DFT results

gaseous InMe2I⁻, doublet, anion of: iododimethylindium / ωB97X-D3(BJ) / ZPVE: 1.909 eV